We ran LAK on r2SCAN geometries on a Ga atom (bonded to 4 O; 3.05 Å from the defect) at an O vacancy holding one H (charge -1; as H on metal; the missing O was bonded to 1 Ga and 3 Zn; nearest metals Zn at 1.5 Å, Zn at 1.6 Å, Zn at 1.8 Å, Zn at 2.0 Å and Zn at 3.3 Å) in a-Ga-Zn-O (cation ratio Ga:Zn = 1:2) (remark: such values missed their lab check; a learned potential made the glass; metals trap two of the electrons, and in HSE06 such forms are almost never as stable as charge +1) and found that its NQCC C_Q for Ga-71 is 17.4 MHz.
We ran LAK on r2SCAN geometries on a Ga atom (bonded to 4 O; 3.71 Å from the defect) at interstitial H (charge -1; as H on metal; nearest metals Zn at 1.6 Å, Zn at 1.8 Å, Ga at 3.0 Å, Zn at 3.4 Å and Zn at 3.4 Å) in InGaZnO4 quenched into the amorphous state at 3 K ps⁻¹ (remark: such values missed their lab check; a learned potential made the glass; usually not the lowest form at this charge; includes a lasting rearrangement of the glass) and found that its NQCC C_Q for Ga-71 is 8.8 MHz.
When a Ga atom (bonded to 5 O; 3.98 Å from the defect) at an O vacancy holding one H (charge +1; as H on metal; the missing O was bonded to 3 Ga; nearest metals Ga at 2.0 Å, Ga at 2.4 Å, Ga at 2.5 Å, Ga at 3.1 Å and Zn at 3.5 Å) in amorphous Ga-Zn oxide (Ga:Zn = 5:1) is calculated with r2SCAN meta-GGA (remark: such values missed their lab check; a learned potential made the glass; the sign means little, as η is near 1), the NQCC C_Q for Ga-71 is 11.6 MHz and the asymmetry ηQ of the quadrupole coupling tensor is 0.91.
We ran LAK on r2SCAN geometries on a Ga atom (bonded to 5 O; 2.47 Å from the defect) at an O vacancy holding two H (charge +2; as one H on metal and a hydroxyl; the missing O was bonded to 3 In and 1 Zn; nearest metals In at 1.9 Å, In at 2.3 Å, Zn at 2.6 Å, In at 2.8 Å and In at 3.4 Å) in a-In–Ga–Zn–O with cation ratio In:Ga:Zn = 10:1:1 (remark: such values missed their lab check; a learned potential made the glass) and found that its NQCC C_Q for Ga-71 is -14.3 MHz.